TiS2 (titanium sulfide) (R-3m), v_{S} defect by a hydrogen-like model (on r2SCAN+rVV10's band mass) (remark: a hydrogen-like estimate) -> ΔE between deepest V_anion level and nearest band edge (HSE06) 0.02 eV, EC − ED (HSE06) 0.00 eV
Ni6AlGe (nickel aluminum germanide) (Fm-3m), (331) facet by DFT-r2SCAN -> surface energy σ 2.25 J/m²
BiAs3Te6 (R3m) by HSE06+D3 -> mean atomic volume 27.5 Å3/atom
ScAsTe (Pnma) by DFT-HSE06 -> calculated minimum direct energy gap 0.60 eV, calculated E_gap with SO coupling 0.47 eV
Mg2In2Se4S (P-3m1) by r2SCAN+rVV10 -> incompressibility 38 GPa
intermetallic NbCuAl (Amm2) by DFT-r2SCAN -> formation energy -0.33 eV/atom
Th3InC2 (P63/mmc) by DFT-r2SCAN -> formation energy -0.43 eV/atom
Dy4Sb3Se (010) (Cmmm) by RPBE -> adsorption energy of intact N2 (RPBE) -0.19 eV
4H-SiC, Au_{Si} defect by r2SCAN, against HSE06's band edges -> position of the defect's donor level below E_CBM 2.38 eV, EA − EV 1.76 eV
Mg3(AsO4)2 (R-3m) by the study of doping limits (r2SCAN, against HSE06's band edges) -> EC − EF at the n-type doping limit 0.78 eV, p-type Fermi-level pinning energy above the valence-band maximum 2.12 eV
intermetallic CaRhSn2 (Cmcm) by DFT-r2SCAN -> magnetic moment 0.00 Bohr magnetons per atom
AlOF (Pnma) by DFT-HSE06 -> calculated band-gap energy 7.41 eV
CuFeO(PO4) (Pnma) by r2SCAN+U -> incompressibility 153 GPa
intermetallic SrPd2Al (Pmmn) by DFT-r2SCAN -> energy cost of the most favourable interchange of two atoms of different species 1.45 eV
Ba2Ti6O13 (barium titanium oxide) (C2/m) by r2SCAN+U -> formation energy -3.35 eV/atom
Mg2CdSeS2 (Cmc2_1), Na_{Mg} defect by r2SCAN+rVV10, against HSE06's band edges -> EA − EV 1.10 eV, deepest defect level measured from the nearest band edge 1.10 eV